At the GFN1-xTB (tight binding) level, Ru [Im-3m] (remark: doubtful: the cell is unstable against strain in DFT) shows an elastic constant C11 of -224.9 GPa, an elastic constant C12 of 373.7 GPa and an elastic constant C44 of 9.67 GPa.
According to B3LYP, SnGe5N8 [Pm] (+5.4% shear strain between [001] and [010]) has a calculated smallest direct gap of 3.409 eV.
According to PBE, BePbAs2 [R3m] (on the lattice of BeSnAs2) has a density of states at the Fermi level of 0.104 states/eV per atom.
At the PBE level, Mg3Zn3S5Se [P3m1] (uniaxial strain ε = -0.75% along [11-20]) shows a hole mass (harmonic mean over directions) of 0.457 m_e, an energy relative to the unstrained cell of 0.299 meV/atom and a uniaxial stress, positive in tension of -0.527 GPa.
According to PBEsol, Co2Ag3Cu [P2/m] has a volume of 13.9 Å³ per atom.
According to PBEsol, TaInSe2 [P-6m2] (shear strain of +1.5% between the [0001] and [1-100] directions) has a density of states within about 0.2 eV of the Fermi level of 0.367 states/eV per atom, a mean Fermi velocity of 4.901 10⁵ m/s, an energy relative to the unstrained cell of 0.128 meV/atom and a shear stress of 0.113 GPa.
At the PBEsol level, Cu2PbSnTe4 [I-4] shows a volume of 31.9 Å³ per atom.
According to SevenNet-0 (machine-learned potential), Pb2ZrSnO6 [P4mm] (remark: without LO-TO splitting) has a highest zone-center phonon of 727 cm⁻¹.
According to PBEsol, Si-II (uniaxial strain ε = +4.5% along [110]) has a lowest optical phonon at the zone centre (negative if imaginary) of 110.4 cm⁻¹.
At the SevenNet-l3i5 (machine-learned potential) level, Ru3Co2Ni [P4/mmm] shows a lowest optical phonon at the zone centre (negative if imaginary) of 114.8 cm⁻¹.
At the r2SCAN level, YbSi [Cmcm] (+3% biaxial strain parallel to (100)) shows a volume of 23.8 Å³ per atom.
According to PBE, Pb3Ti2SnO9 [Cm] has a hole mass (harmonic mean over directions) of 0.674 m_e.